DFT results

Q: What does rev-vdW-DF2 give for the band of the antisymmetric Hf-Cl stretch of Cl bonded to Hf (mixed with the skeletal bend at Hf bonded to two Cl and three O; 2 modes per cell) at the reacting site after the step O-HfCl3* + iPrOH → O-HfCl2(OiPr)* + HCl (earlier: HfCl4 binds at O-H and loses Cl as HCl) on α-cristobalite SiO2(101) with 4.9 single silanols per nm² (1.6 nm² cell) (remark: the product may have lower forms)?
A: The mean internuclear distance r of the bonds taking part in the stretch is 2.400 Å.

Task: estimate the RPBE result for B in place of Si at the Pnma-NiSi(010)/TaN(0001) coincidence interface, the latter Ta-terminated and WC-type (one solute per 1.42 nm² of interface, lattice-matched at 5:19 surface cells with a 7.4° twist, mismatch strain of 3.5% and -3% taken up by TaN) (remark: the same calculation in r2SCAN missed its lab check; an idealized interface, with no sites tried inside the TaN; the conductor would break within itself first).
Answer: solute-induced change in the work of separation per solute atom in the Rice-Wang model, solute on the NiSi side after fracture (negative = embrittling) 0.01 eV

Q: What does r2SCAN molecular dynamics give for the Mo primary knock-on atom (PKA) in MoS2 (2H polytype, 6-fold S-coordinated, 150-atom supercell at 0 K, r2SCAN+rVV10 lattice constants, recoil along [1 -0.71 -0.29 -0.73], 24° from the nearest bond direction, impact parameter 1.0 Å to the S atom 2.2 Å ahead, single trajectory at a 20.6 eV recoil)?
A: The time of maximum potential energy is 149.7 fs, the displacement of the primary knock-on atom from its lattice site at maximum potential energy is 3.65 Å, the Mo–Mo distance of closest approach in the simulation cell is 2.82 Å, the Mo–S distance of closest approach in the simulation cell is 1.83 Å and the S–S distance of closest approach in the simulation cell is 2.00 Å.

Q: What does DD-RSH-CAM give for antimony replacing aluminum (Sb(Al)) in cubic ordered Ga0.75Al0.25P (P-43m, cubic) (ordered alloy)?
A: The shortest Sb–P bond length, q = +2 is 2.48 Å, the displacement of Sb from the lattice site in charge state +2 is 0.00 Å, the shortest Sb–P bond length, q = 0 is 2.59 Å, the displacement of Sb from the lattice site in charge state 0 is 0.26 Å, the shortest Sb–P bond length, q = -1 is 2.57 Å and the displacement of Sb from the lattice site in charge state -1 is 0.64 Å.